Computed values

Ir4PdIn5 (P4/mmm)
functional: DFT (r2SCAN)
lightness (L*): 74
a* coordinate in CIELAB color space: 3
color parameter b*: 4
CIELAB chroma C*: 5

ZrSnSe₃S (Pmn2₁)
functional: r²SCAN+rVV10
Zr 4d orbital occupancy per atom: 2.6
Sn 5s orbital occupancy per atom: 1.2
occupied Sn 5s band center relative to the Fermi level: -7.85 eV
Sn 5p orbital occupancy per atom: 2.0
Se 4p orbital occupancy per atom: 4.5
occupied Se 4p band center relative to the Fermi level: -2.11 eV